Computed values

the rubidium gold hydride Rb2AuH in R-3m, No. 166 (in the Cs2AuH lattice) was studied in MS1, where its theoretical direct gap Eg,dir equals 2.697 eV.
Within HSE, Al3BSb2As2 in Amm2 (remark: doubtful: it includes the strain energy of another functional's geometry) is found to have a mixing energy relative to Al3BSb4 and Al3BAs4 in the Amm2 structure of 44.85 meV/atom.
half-Heusler TiPtGe in F-43m (+1.6% biaxial strain in the (001) plane) was studied in HSE, where its theoretical direct gap Eg,dir equals 2.507 eV, its strain energy equals 6.006 meV/atom and its average of the two in-plane principal stresses (tension taken as positive) equals 3.308 GPa.
Within AM05, PtAu in R-3m is found to have an electronic DOS in a window of about ±0.2 eV centered on the Fermi energy of 0.601 states/eV per atom and an average band velocity magnitude at EF of 6.342 10⁵ m/s.
LiCuGa2Se3S in P1, No. 1 was studied in SevenNet-0 (machine-learned potential), where its atomic volume equals 22 A^3/atom.
Cu2CdSiS2Te2 in Fmm2, No. 42 was studied in PET-OMat-S (machine-learned potential), where its bulk modulus B equals 55 GPa.
Y2CoPtC in P4/mmm was studied in AM05, where its electronic DOS in a window of about ±0.4 eV centered on the Fermi energy equals 0.497 states/eV per atom.
Hg4MgS5 in R3m was studied in HSE, where its theoretical band gap Eg equals 0.8 eV.
Within HSE, the sodium manganese tin sulfide Na2MnSnS4 in I-4, No. 82 (remark: doubtful: it relaxed to a cell whose proportions differ from the given one's by over 8%) is found to have an E_form of -1.0 eV/atom.
Within PET-OMAD-S (machine-learned potential), Hf2ZrC2N in I4mm is found to have a min. optical phonon freq. at Γ (imag. as negative) of 125.7 cm-1.
Al3BN3Sb in P3m1, No. 156 was studied in GGA-PBEsol, where its electronic DOS in a window of about ±0.2 eV centered on the Fermi energy equals 0.129 states/eV per atom.
the niobium antimonide NbSb4 in C2/c, No. 15 was studied in PBEsol+DMFT, where its largest lasting magnetic moment of any d shell in the paramagnetic regime equals 0.272 μ_B, its largest instantaneous d-shell magnetic moment equals 1.814 μ_B and its quasiparticle mass renormalization equals 1.168.